Computed values

[r2SCAN] Ti2ZnCaO6 [No. 146]: computed VBM–CBM gap = 3.81 eV
[r²SCAN+rVV10] Au3SbSe2S2 [No. 5]: computed VBM–CBM gap = 0.79 eV
[an optimally tuned hybrid with spin-orbit coupling] CuPt-ordered AlGaAs2 [No. 160]: computed VBM–CBM gap = 1.82 eV
[HSE06] CuPr2BaO5 [No. 127] (remark: 4f levels left out): computed VBM–CBM gap = 3.59 eV
[r²SCANh] WIn6O12 [No. 148]: computed VBM–CBM gap = 3.62 eV
[r2SCAN] IrCaP [No. 109]: computed VBM–CBM gap = 0.00 eV
[r2SCAN] Pd4DyAs3 [No. 123] (remark: 4f levels left out): computed VBM–CBM gap = 0.00 eV
[HSE06] AlGa15La16O48 [No. 148]: computed VBM–CBM gap = 5.63 eV
[r²SCAN+rVV10] Rb3CoF6 (rubidium hexafluorocobaltate(III)) [No. 225]: computed VBM–CBM gap = 2.75 eV
[HSE06+D3] GaInZnTe4 [No. 82]: computed VBM–CBM gap = 1.76 eV
[HSE06] wurtz-stannite CdLi2GeO4: computed VBM–CBM gap = 4.22 eV
[DD-RSH-CAM with spin-orbit coupling] AgNaF4 [No. 140]: computed VBM–CBM gap = 6.75 eV
[r2SCAN] L12 PtCo3: computed VBM–CBM gap = 0.00 eV
[HSE06] BeZn3S4 [No. 160]: computed VBM–CBM gap = 3.83 eV
[r²SCAN+rVV10] Tl2YBa [No. 123]: computed VBM–CBM gap = 0.00 eV
[G0W0 from HSE06 with spin-orbit coupling] LuAl3C3 [P63/mmc], start: HSE06: computed VBM–CBM gap = 0.99 eV
[r²SCAN+U] MnSrKO4 [No. 19]: computed VBM–CBM gap = 2.01 eV
[HSE06] Ta3LuO9 [No. 62]: computed VBM–CBM gap = 4.29 eV
[HSE06] Sn3CrAg8Te4S8 [No. 42]: computed VBM–CBM gap = 0.57 eV
[an optimally tuned hybrid with spin-orbit coupling] InZnAgS3 [No. 8]: computed VBM–CBM gap = 1.92 eV
[PBEsol] Ti4GaN3 [No. 194]: computed VBM–CBM gap = 0.00 eV
[HSE06] rhombohedral barium titanium oxide: computed VBM–CBM gap = 4.11 eV; vs experiment: BaTiO3 (tetragonal, P4mm): band gap 3.2 eV (approximate)
[HSE06] NaNdS2O8 [No. 2] (remark: 4f levels left out): computed VBM–CBM gap = 7.52 eV
[r2SCAN] Ca5As3O12Cl [No. 173]: computed VBM–CBM gap = 4.52 eV
[HSE06] CdSr4O5 [No. 166]: computed VBM–CBM gap = 3.81 eV
[HSE06] SnPb3Se4 [No. 221]: computed VBM–CBM gap = 0.00 eV
[r2SCAN] Al2Ir3Ti [No. 123]: computed VBM–CBM gap = 0.00 eV
[HSE06] ZnAgPrAs2 [No. 156] (remark: 4f levels left out): computed VBM–CBM gap = 0.54 eV
[r²SCANh] Mg16Sn8Ge8BiP31 [No. 1]: computed VBM–CBM gap = 2.12 eV
[HSE06] SnAg2BaS4 [No. 23]: computed VBM–CBM gap = 1.43 eV; vs experiment: band gap 1.88 eV (orthorhombic, single crystal)
[r²SCANh] Be16Si15CAs16P16 [No. 1]: computed VBM–CBM gap = 1.76 eV
[G0W0 with spin-orbit coupling] Cd5Se4S [Cmc21]: computed VBM–CBM gap = 1.81 eV